Calculated properties

Compound & Symmetry & System & Functional & Remark & Substitutional energy [eV] \\
\hline
Cu2HfP2 & P-3m1 & Te substituting for P, 1 in 12 & MACE-MPA-0 (machine-learned potential) & - & 0.98 \\
MgInAlO$_4$ & R3m, #160 & $\mathrm{Fe_{Mg}}$, 1 in 4 & PBE & doubtful & 4.01 \\
MgZnSi$_2$N$_4$ & P2$_1$, #4 & $\mathrm{O_{N}}$ (site 2 of 4), 1 in 16 & PBE & - & -0.10 \\
SiGe & P6$_3$mc, #186 & $\mathrm{Pb_{Ge}}$ (site 1 of 2), 1 in 16 & LDA & doubtful: it includes the strain energy of another functional's geometry & 1.09 \\
Ca$_4$Ag$_2$PbBi & R$\bar{3}$m, #166 & $\mathrm{Au_{Ag}}$, 1 in 8 & PBE & - & -0.84 \\
NaTlO$_2$ & R$\bar{3}$m, #166 & $\mathrm{Cd_{Tl}}$, 1 in 7 & PBE & doubtful: it includes the strain energy of another functional's geometry & 0.40 \\
face-centered cubic Pd & - & $\mathrm{Au_{Pd}}$, 1 in 27 & rev-vdW-DF2 & doubtful: it includes the strain energy of another functional's geometry & -0.15 \\
GaAlN$_2$ & C222, #21 & $\mathrm{Hg_{Al}}$, under -0.5% of biaxial strain in the (110) plane ({100} on the underlying cubic axes), 1 in 8 & SevenNet-0 (machine-learned potential) & - & 6.51 \\
YCo2B2 & I4/mmm & Mn substituting for Co, 1 in 10 & r²SCAN & doubtful: it includes the strain energy of another functional's geometry & 0.79 \\
GeSb$_2$SeTe$_3$ & R3m, #160 & $\mathrm{Cl_{Se}}$, under -1.5% of biaxial strain in the (0001) plane (on the ordered crystal's own axes), 1 in 4 & LDA & doubtful: it includes the strain energy of another functional's geometry & -0.29 \\
MoSSe & R3m, #160 & $\mathrm{As_{S}}$, under -3% of biaxial strain in the (0001) plane (on the ordered crystal's own axes), 1 in 12 & LDA & doubtful: it includes the strain energy of another functional's geometry & 2.21 \\
Cr3Si-type Mo$_3$Al & - & $\mathrm{Ru_{Al}}$, 1 in 8 & MACE-MPA-0 (machine-learned potential) & - & 1.32 \\